non-crystalline Si3N4 functionalized with NH2 at 4.3 groups/nm² and NH at 4.3 groups/nm², F atom (bonded to Si of the surface; F-surface Si 1.61 Å) of reacted XeF2 (split into Xe (with no bond to the surface) and 2 × F (on Si)), coverage 0.86 per nm² / r2SCAN+rVV10 (remark: one small patch, and a learned potential made the glass; the surface is metastable, as it has a lower form; other products may be lower) / height above the adsorbate-free surface's top heavy atom: -0.4 Å
free pair of neutral palladium and tungsten atoms, lowest electronic state found / scalar-relativistic r2SCAN / highest occupied orbital energy (0.4 Å apart): -4.60 eV / highest occupied orbital energy (0.45 Å apart): -4.11 eV / highest occupied orbital energy (0.5 Å apart): -3.40 eV / highest occupied orbital energy (0.6 Å apart): -4.35 eV / highest occupied orbital energy (0.7 Å apart): -4.46 eV / highest occupied orbital energy (0.8 Å apart): -4.54 eV
amorphous Al2O3 with 7.2 OH/nm², reaction Ru(tmm)(CO)3 → Ru(tmm)(CO)2* + CO (Ru(tmm)(CO)3 = tricarbonyl(trimethylenemethane)ruthenium) at a full inhibitor layer of butylphosphonic acid (bound by BuPO3H2 + OH* → PC4H10O3* + H2O; 5.4 per nm²), 1.11 nm² cell, gas at 10 Pa / transition-state theory on optB88-vdW//r2SCAN+rVV10 (remark: not checked against measurements; a structure isn't fully relaxed; a surface atom is drawn up, over an unknown barrier; from a constrained structure, not a true saddle; one patch of a glass that a learned potential made; the final products' energy is unknown; the reference layer relaxed to a lower form; the slab has a lower form; with estimated vibrations) / log10 of the net rate per site in s⁻¹, ignoring competing reactions (150 °C): -180.4 / log10 of the net rate per site in s⁻¹, ignoring competing reactions (250 °C): -146.0 / log10 of the net rate per site in s⁻¹, ignoring competing reactions (350 °C): -122.6
the reaction Ti(NH)F4* → Ti(NH)F3* + F* on N/Ti-terminated TiN(100) / optB88-vdW//rev-vdW-DF2 (remark: this method puts whole depositions too far uphill) / reaction energy (each species adsorbed separately): -0.02 eV
InGaZnO4 quenched into the amorphous state at 3 K ps⁻¹, O atom (neighbours Ga at 1.83 Å (which has 4 O), In at 2.07 Å (5 O), Zn at 2.31 Å (5 O); 2.54 Å from the defect) at interstitial H (charge -1; as H on metal; nearest metals Zn at 1.6 Å, Zn at 1.8 Å, Ga at 2.8 Å, Ga at 3.0 Å and In at 3.1 Å) / r²SCAN (remark: not checked against measurements; a learned potential made the glass; usually not the lowest form at this charge; without the cell's charged background, about 0.2 eV higher per unit of positive charge; with the core hole its sign may differ) / initial-state O 1s binding-energy shift (relative to its element's mean in the defect-free film): -0.63 eV / initial-state O 1s binding-energy shift (relative to the same atom without the defect): -0.73 eV
amorphous HfO2 with 6.7 OH/nm², (cyclopentadienyl)tris(dimethylamido)hafnium adsorbed on a full inhibitor layer of ethanethiol (bound by EtSH + OH* → C2H5S* + H2O; 3.3 per nm²), less one molecule per cell,, 1.19 nm² cell / r2SCAN+rVV10 (remark: one patch of a glass that a learned potential made) / shortest distance from the molecule's H to the surface's Hf: 3.02 Å / height of the precursor's Hf above the undisturbed layer's top heavy atom: -0.1 Å / net Bader charge of the adsorbed molecule: -0.01 e
adsorbed layer of ethylbenzene (PhEt) molecules on the (111) face of Mo, 1.55 nm² cell, PhEt: ethylbenzene / rev-vdW-DF2 (remark: not checked against measurements; lies above a mixture of thinner and denser layers in rev-vdW-DF2) / mean adsorption energy per adsorbate (negative if bound) (1.3 per nm²): -2.08 eV
amorphous SiO2 with 4.1 OH/nm², tris(dimethylamino)silane adsorbed, 1.45 nm² cell / r2SCAN+rVV10 (remark: not checked against measurements; one patch of a glass that a learned potential made; the slab has a lower form) / molecular adsorption energy (negative if bound): -1.26 eV
Mg-doped polar orthorhombic Hf0.5Zr0.5O2 (Pca2₁) with Mg on 3.12% of cation sites and charge-compensating vacancies on 1.56% of O sites, stress-free, one quasi-random Zr16Hf15MgO63 cell, uniform polarization reversal with the polar and spacer layers swapping roles / r²SCAN (remark: the same calculation in r2SCAN+rVV10 missed its lab check; another path to the same state is lower; real films switch at far lower fields) / intrinsic coercive field from the path's steepest slope (forward): 14.2 MV/cm / intrinsic coercive field from the path's steepest slope (backward): 11.7 MV/cm
diamond-cubic Ge (Fd-3m), Hg on Ge's site, net spin 1 μB at charge -1 and 0 μB at charge -2 / HISS (remark: such values missed their lab check) / vertical emission energy if radiative (electron capture at charge -1): 0.57 eV / vertical photoionization energy (electron release from charge -2): 0.73 eV / vertical emission energy if radiative (hole capture at charge -2): 0.34 eV / vertical photoionization energy (hole release from charge -1): 0.50 eV
SiOH* → OH* + Si* on Ru(0001) / rev-vdW-DF2 (remark: this method missed its lab check) / activation barrier from the adsorbed reactant: 1.35 eV
B3 C2 Y2 (Cmmm, no. 65), r2SCAN structure, axes a < c < b / LAK + Boltzmann transport with a constant mean free path (remark: not checked against measurements) / transverse orbital magnetoresistance Δρ/ρ (averaged over three axes, with field times mean free path at 100 T nm): 0.95 % / transverse orbital magnetoresistance Δρ/ρ (averaged over three axes, with field times mean free path at 1000 T nm): 32 % / longitudinal orbital magnetoresistance Δρ/ρ (averaged over three axes, with field times mean free path at 100 T nm): 0.47 % / longitudinal orbital magnetoresistance Δρ/ρ (averaged over three axes, with field times mean free path at 1000 T nm): 10 %
clean (0001) surface of cobalt, full inhibitor layer of aniline (bound by aniline → C6H6N* + ½ H2), 1.47 nm² cell, 2.0 molecules per nm² / rev-vdW-DF2//r2SCAN+rVV10 (remark: r2SCAN+rVV10 missed its lab check on layers' densities and losses) / mean reaction energy per molecule: -1.19 eV / reaction energy of putting back the most weakly held molecule: -0.99 eV
gas-phase reaction SnH3(SiMe3) → SnH3 + SiMe3 / PBE0-D3(BJ) / Sn-Si distance to the leaving ligand in the reactant: 2.573 Å / total Wiberg-Mayer bond order to the leaving ligand: 0.92 / relaxed force constant of the bond that breaks: 133 N/m / Bader charge on the leaving ligand in the reactant: 0.09 e / electronic dissociation energy to unrelaxed fragments: 289 kJ/mol
gaseous TeO⁺, doublet, cation of: tellurium monoxide / ωB97X-D3(BJ) / zero-point energy: 0.062 eV / harmonic wavenumber: 1005 cm-1
O vacancy with 2 added H atoms near the amorphous Al2O3/amorphous In3GaZn2O8 interface, 6.7 Å into the amorphous In3GaZn2O8 from interface 2 / HISS (remark: one site in one model; the defect moves or rebonds away from this site; a lower structure may be missing; the passivant doesn't stay bonded at the defect; not checked against measurements) / binding energy (positive if bound) relative to 2 free H atoms (charge +2 before and after): 4.65 eV / binding energy (positive if bound) relative to 2 free H atoms (Fermi level at the CBM of amorphous In3GaZn2O8): 4.65 eV
a-Ga-Zn-O (cation ratio Ga:Zn = 1:1), O atom (bonded to 1 Ga and 2 Zn at 1.83 to 1.97 Å) (the lower in coupling of 2 such), defect-free, quenched sample 1 / r²SCAN (remark: such values missed their lab check; a learned potential made the glass) / quadrupole coupling C_Q of ¹⁷O: 3.70 MHz / field-gradient asymmetry η: 0.72
layer of surface-bound methylcyclopentadienyl groups on (111)-oriented platinum, 1.69 nm² cell / rev-vdW-DF2 / work function (0.6 per nm²): 5.12 eV / mean Bader charge per adsorbate (0.6 per nm²): 0.15 e / work function (1.2 per nm²): 4.45 eV / mean Bader charge per adsorbate (1.2 per nm²): 0.13 e / work function (1.8 per nm²): 4.11 eV / mean Bader charge per adsorbate (1.8 per nm²): 0.02 e
Hf0.25Zr0.75O2, orthorhombic Pbca, antipolar, V_O site fraction 3.12%, uncompensated, stress-free, one quasi-random Zr24Hf8O62 cell / r2SCAN+rVV10 (remark: not checked against measurements) / shortest edge of the pseudocubic cell: 5.024 Å / middle edge of the pseudocubic cell: 5.055 Å / longest edge of the pseudocubic cell: 5.250 Å
hydroxylated m-ZrO2(-111), bridging OH coverage 4.5 nm⁻², reaction OH* + Hacac → acac* + H2O (Hacac = acetylacetone (enol)), 1.33 nm² cell / optB88-vdW//r2SCAN+rVV10 (remark: not checked against measurements) / reaction energy (from the separated reactants to the adsorbed products): -1.45 eV / reaction energy (from the separated reactants to the separated products): -0.40 eV / reaction energy (from the separated reactants to the separated products, with the surface annealed): -0.56 eV / desorption energy of the gaseous product: 1.05 eV
wurtzite Al0.83Sc0.17N with Gd on 2.08% of the cation sites, stress-free, one quasi-random Al39Sc8GdN48 cell / LDA / longitudinal sound speed along c at open circuit: 9.30 km/s
an O vacancy with added H near the interface of orthorhombic Hf0.5Zr0.5O2(100) on amorphous SiO2, 0.3 Å into the orthorhombic Hf0.5Zr0.5O2 from interface 1 / HSE (remark: one site in one model; a metastable level; includes a wider rearrangement of the stack; this method missed its lab check) / transition level above valence band of orthorhombic Hf0.5Zr0.5O2 (0/-1): 3.55 eV
a-In-Zn-O (cation ratio In:Zn = 1:1), Zn atom (bonded to 4 O; 3.55 Å from the defect) at an O vacancy holding two H (charge +2; as one H on metal and a hydroxyl; the missing O was bonded to 3 In and 1 Zn; nearest metals Zn at 1.9 Å, In at 2.2 Å, In at 2.2 Å, In at 2.7 Å and Zn at 3.3 Å) / LAK on r2SCAN geometries (remark: such values missed their lab check; a learned potential made the glass; the structure isn't a minimum in HSE06) / quadrupole coupling C_Q of ⁶⁷Zn: 28.5 MHz
free-standing 2H-WSe2 monolayer with an adsorbed Si atom / r2SCAN+rVV10 (remark: such values missed their lab check) / transition level above valence band (+2/+1): -0.06 eV / transition level below conduction band (+2/+1): 1.76 eV / transition level relative to the vacuum level (+2/+1): -5.40 eV / transition level above valence band (+1/0): 0.46 eV / transition level below conduction band (+1/0): 1.24 eV / transition level relative to the vacuum level (+1/0): -4.88 eV